{"compound": "Hf5Pt3", "space_group": "I4/mcm", "system": "neutral Pt vacancy (8-fold site), 32-atom cell", "method": "DFT (r2SCAN)", "mean outward shift of the defect site's first shell of neighbours [Å]": 0.005, "largest shift of a host atom [Å]": 0.115}
{"compound": "GaAl4BN6", "space_group": "P3, trigonal", "system": "V(Ga)⁰, 72-atom cell", "method": "hybrid DFT (HSE06)", "mean outward shift of the defect site's first shell of neighbours [Å]": 0.211, "largest shift of a host atom [Å]": 0.266}
{"compound": "Ti4CrCN4", "space_group": "R-3m, rhombohedral", "system": "V(C)⁰, 40-atom cell", "method": "DFT (r2SCAN)", "mean outward shift of the defect site's first shell of neighbours [Å]": 0.080, "largest shift of a host atom [Å]": 0.082}
{"compound": "Ta2MoN3 (tantalum molybdenum nitride)", "space_group": "P-6m2, hexagonal", "system": "Mo(Ta)⁰, 24-atom cell", "method": "DFT (r2SCAN)", "mean outward shift of the defect site's first shell of neighbours [Å]": 0.001, "largest shift of a host atom [Å]": 0.059}
{"compound": "Mg2Y3Au3Zn", "space_group": "Cm", "system": "neutral Au-on-Mg antisite, 27-atom cell", "method": "DFT (r2SCAN)", "mean outward shift of the defect site's first shell of neighbours [Å]": -0.025, "largest shift of a host atom [Å]": 0.205}
{"compound": "RbNiC2N2Br", "space_group": "I4/mmm, tetragonal", "system": "V(Rb)⁰, 28-atom cell", "method": "DFT (r2SCAN)", "mean outward shift of the defect site's first shell of neighbours [Å]": -0.030, "largest shift of a host atom [Å]": 0.146}
{"compound": "Sr2Au4Ge3As", "space_group": "P-4m2, tetragonal", "system": "V(Ge)⁰ (4-fold site), 30-atom cell", "method": "DFT (r2SCAN)", "mean outward shift of the defect site's first shell of neighbours [Å]": 0.080, "largest shift of a host atom [Å]": 0.114}
{"compound": "CdHgSSe", "space_group": "Cm", "system": "neutral Cd-on-Hg antisite (next to 3 S and 1 Se), 32-atom cell", "method": "hybrid DFT (HSE06)", "mean outward shift of the defect site's first shell of neighbours [Å]": -0.013, "largest shift of a host atom [Å]": 0.021}